Simulation summary

We ran r²SCAN+rVV10 on Rb5Sb2Br2 (Cmce) and found that its mean atoms-in-molecules (AIM) basin volume for Rb is 31.0 Å^3, its mean atoms-in-molecules (AIM) basin volume for Sb is 57.1 Å^3 and its mean atoms-in-molecules (AIM) basin volume for Br is 49.6 Å^3.

We ran r2SCAN on YbReN3 (C2/c) and found that its mean atoms-in-molecules (AIM) basin volume for Yb is 14.1 Å^3, its mean atoms-in-molecules (AIM) basin volume for Re is 13.1 Å^3 and its mean atoms-in-molecules (AIM) basin volume for N is 15.7 Å^3.

When Sr2HfS4 (P2_1/m) is calculated with r²SCAN+rVV10, the mean atoms-in-molecules (AIM) basin volume for Sr is 19.4 Å^3, the mean atoms-in-molecules (AIM) basin volume for Hf is 14.1 Å^3 and the mean atoms-in-molecules (AIM) basin volume for S is 34.0 Å^3.

When Fr2Rh3Se4 (Fmmm) is calculated with r²SCAN+rVV10, the mean atoms-in-molecules (AIM) basin volume for Fr is 39.2 Å^3, the mean atoms-in-molecules (AIM) basin volume for Rh is 19.9 Å^3 and the mean atoms-in-molecules (AIM) basin volume for Se is 29.0 Å^3.

When PrGa2Al2 (I4/mmm) is calculated with r2SCAN, the mean atoms-in-molecules (AIM) basin volume for Pr is 22.0 Å^3, the mean atoms-in-molecules (AIM) basin volume for Ga is 26.3 Å^3 and the mean atoms-in-molecules (AIM) basin volume for Al is 12.3 Å^3.

When BaMg2Ni (Cmcm) is calculated with r2SCAN, the mean atoms-in-molecules (AIM) basin volume for Ba is 31.7 Å^3, the mean atoms-in-molecules (AIM) basin volume for Mg is 15.3 Å^3 and the mean atoms-in-molecules (AIM) basin volume for Ni is 42.0 Å^3.

We ran r2SCAN on ThCo5 (P6/mmm) and found that its mean atoms-in-molecules (AIM) basin volume for Th is 20.3 Å^3 and its mean atoms-in-molecules (AIM) basin volume for Co is 12.9 Å^3.

We ran r²SCAN+rVV10 on WTeSe (C2/m) and found that its mean atoms-in-molecules (AIM) basin volume for W is 14.9 Å^3, its mean atoms-in-molecules (AIM) basin volume for Te is 31.1 Å^3 and its mean atoms-in-molecules (AIM) basin volume for Se is 25.8 Å^3.

When SrPdO3 (Pnma) is calculated with r2SCAN, the mean atoms-in-molecules (AIM) basin volume for Sr is 15.1 Å^3, the mean atoms-in-molecules (AIM) basin volume for Pd is 11.1 Å^3 and the mean atoms-in-molecules (AIM) basin volume for O is 11.9 Å^3.

We ran r²SCAN+rVV10 on NiSe2 (P-3m1) and found that its mean atoms-in-molecules (AIM) basin volume for Ni is 10.4 Å^3 and its mean atoms-in-molecules (AIM) basin volume for Se is 21.9 Å^3.

When KPb2MnBr8 (P2/m) is calculated with r²SCAN+U+rVV10, the mean atoms-in-molecules (AIM) basin volume for K is 20.9 Å^3, the mean atoms-in-molecules (AIM) basin volume for Pb is 24.8 Å^3, the mean atoms-in-molecules (AIM) basin volume for Mn is 11.7 Å^3 and the mean atoms-in-molecules (AIM) basin volume for Br is 38.9 Å^3.

When Co5Mn3O16 (Cm) is calculated with r²SCAN+U, the mean atoms-in-molecules (AIM) basin volume for Co is 6.7 Å^3, the mean atoms-in-molecules (AIM) basin volume for Mn is 6.6 Å^3 and the mean atoms-in-molecules (AIM) basin volume for O is 11.1 Å^3.